DFT results

1. unsupported 8-cation-layer ZrO$_2$ (100) slab cleaved from the tetragonal P42/nmc phase, indexed on a 3.6 × 3.6 × 5.2 Å cell, with 3 HCl taken up on each face per 37 Å² cell: r²SCAN+rVV10 (remark: not checked against measurements; some molecules are loosely bound and turn easily; sensitive to the arrangement of H; the k-mesh can miss a band edge) electron affinity E$_{vac}$ − E$_C$ (bulk E$_C$, avg. of both faces) 3.98 eV
2. unsupported 7-cation-layer HfO$_2$ (110) slab cleaved from the monoclinic P21/c phase, bare: r²SCAN+rVV10 (remark: not checked against measurements; the k-mesh can miss a band edge) electron affinity (E$_{vac}$ − bulk E$_C$), higher-E$_{vac}$ face 1.71 eV, electron affinity from the bulk CBM at the surface with the lower vacuum level 1.66 eV
3. freestanding Hf$_{0.5}$Zr$_{0.5}$O$_2$ membrane with (001) faces and 4 cation layers, derived from the polar oIII polymorph (Pca2_1), polar axis c, Hf and Zr in alternate planes, with 1 × (OH⁻ added on the positive face and H⁺ added on the negative face) per 26 Å² cell: HSE06 on r²SCAN+rVV10 geometries (remark: not checked against measurements; sensitive to the arrangement of H; the k-mesh can miss a band edge) bulk-based EA of the positively polarized surface 1.95 eV, bulk-based EA of the negatively polarized surface 1.88 eV